{"compound": "(11-20) YScPd4Sn2 surface", "space_group": "R-3m, no. 166", "system": "11.6 Å thick layer", "method": "r²SCAN", "WF [eV]": 3.72}
{"compound": "(001) K2Pd3Te4 surface", "space_group": "Fmmm, no. 69", "system": "20.2 Å thick layer", "method": "LDA", "electron affinity (EA) [eV]": 3.40}
{"compound": "(100) Sr3Au2In7 surface", "space_group": "C2/m, no. 12", "system": "15.0 Å thick layer", "method": "HSE06", "theoretical band gap E_g [eV]": 0.00}
{"compound": "Cd4HgSeTe4", "space_group": "Cm, no. 8", "system": "Ga_Cd (site 4 of 4), sublattice concentration 1/12", "method": "r²SCAN", "remark": "doubtful", "substitutional energy [eV]": 1.00}
{"compound": "ordered Ba0.75Ca0.25O", "space_group": "Pm-3m, no. 221", "method": "SevenNet-0 (machine-learned potential)", "volume per atom [Å³ per atom]": 20.4}
{"compound": "SnSi11", "space_group": "C222", "system": "neutral F interstitial, 24-atom cell", "method": "GFN1-xTB (tight binding)", "theoretical gap between the highest occupied and lowest unoccupied levels [eV]": 0.000}
{"compound": "Ag2Cu3", "space_group": "P4/mmm", "method": "WC", "density of electronic states g(E) within roughly 0.2 eV on either side of the Fermi level [states/eV per atom]": 0.292}
{"compound": "SrTeO4", "space_group": "P2/c, no. 13", "method": "PBEsol+D3(BJ)", "harmonic average of the effective mass of holes over crystal directions [m_e]": 2.351}